DFT results

At the PBE0-D3(BJ)/SMD//B3LYP-D4 with no outer waters and a literature proton hydration energy level, the reaction [Mn(NO3)(H2O)5]⁺(aq) ⇌ [Mn(NO3)(OH)(H2O)4](aq) + H⁺(aq) (ligand, in any protonation state: nitrate) (remark: the same calculation in ωB97M-V/SMD missed its lab check; the method's mean absolute error on like measurements is 4.1 log units) shows a pKa at 25 °C of 12.1.
At the r²SCAN-D4/SMD//B3LYP-D4 with no outer waters and a literature proton hydration energy level, the aqueous equilibrium [Nb(C4H4O6)(OH)3(H2O)] ⇌ [NbO(C4H4O6)(OH)2]⁻ + H2O + H⁺ (ligand, in any protonation state: L-tartrate) (remark: the same calculation in ωB97M-V/SMD missed its lab check; the method's mean absolute error on like measurements is 4.0 log units) shows a pKa at 25 °C of 2.5.
According to ωB97M-V/C-PCM//B3LYP-D4 with no outer waters and a literature proton hydration energy, the aqueous equilibrium [MoO(OH)2(H2O)3]⁺ ⇌ [MoO(OH)3(H2O)] + H2O + H⁺ (remark: the same calculation in ωB97M-V/SMD missed its lab check) has a pKa at 25 °C of -5.8.
At the ωB97M-V/SMD//B3LYP-D4 with no outer waters and a literature proton hydration energy level, the aqueous equilibrium [Cu(C2H5O7P2)(H2O)4]⁻ ⇌ [Cu(C2H5O7P2)(OH)(H2O)2]²⁻ + H2O + H⁺ (ligand, in any protonation state: 1-hydroxyethane-1,1-diphosphonate) (remark: this method missed its lab check; the method's mean absolute error on like measurements is 4.1 log units) shows a pKa at 25 °C of 3.3 and a standard Gibbs energy of reaction at 25 °C of 18.9 kJ/mol.
According to ωB97M-V/C-PCM//B3LYP-D4 with no outer waters and a literature proton hydration energy, the acid–base equilibrium [Co(C3H4N2)(H2O)5]³⁺ ⇌ H⁺ + [Co(C3H3N2)(H2O)5]²⁺ in aqueous medium (ligand, in any protonation state: imidazole) (remark: the same calculation in ωB97M-V/SMD missed its lab check; a ligand is largely a radical, so the oxidation state is only formal; a species may have a lower form) has a pKa at 25 °C of -10.1.
According to LC-ωPBE-D3(BJ)/SMD//B3LYP-D4 with no outer waters and a literature proton hydration energy, the aqueous equilibrium [LaF5]²⁻ + H2O ⇌ [LaF5(OH)]³⁻ + H⁺ (remark: the same calculation in ωB97M-V/SMD missed its lab check; the method's mean absolute error on like measurements is 4.1 log units) has a pKa at 25 °C of 23.0.
At the r²SCAN-D4/SMD//B3LYP-D4 with no outer waters and a literature proton hydration energy level, the reaction [MoO2(C6H6O7)(OH)]⁻(aq) ⇌ [MoO2(C6H5O7)(OH)]²⁻(aq) + H⁺(aq) (ligand, in any protonation state: citrate) (remark: the same calculation in ωB97M-V/SMD missed its lab check; the method's mean absolute error on like measurements is 4.0 log units) shows a pKa at 25 °C of 2.4.
According to PBE0-D3(BJ)/SMD//B3LYP-D4 with no outer waters and a literature proton hydration energy, the aqueous equilibrium [TiF2(OH)2(H2O)2] ⇌ [TiF2(OH)3(H2O)]⁻ + H⁺ (remark: the same calculation in ωB97M-V/SMD missed its lab check; the method's mean absolute error on like measurements is 4.1 log units) has a pKa at 25 °C of 8.9.